Simulation summary

Calculations on tetragonal MoRh6In in P4/mmm, #123 with r²SCAN yield a width of the photon-energy range with hyperbolic dispersion of 0.00 eV and a mean imaginary dielectric constant ε₂ due to interband transitions at wavelengths of 800 to 2500 nm of 68.
Calculations on CaRuAl11 in C2/m with r²SCAN yield a width of the photon-energy range with hyperbolic dispersion of 0.00 eV and a mean imaginary dielectric constant ε₂ due to interband transitions at wavelengths of 800 to 2500 nm of 68.
With r²SCAN, we obtain for tetragonal Y2NiCu4Ga3 in P-4m2, #115 a width of the photon-energy range with hyperbolic dispersion of 0.00 eV and a mean imaginary dielectric constant ε₂ due to interband transitions at wavelengths of 800 to 2500 nm of 40.
Calculations on monoclinic Ca3Ni4Si2 in C2/m, #12 with r²SCAN yield a width of the photon-energy range with hyperbolic dispersion of 0.14 eV and a mean imaginary dielectric constant ε₂ due to interband transitions at wavelengths of 800 to 2500 nm of 25.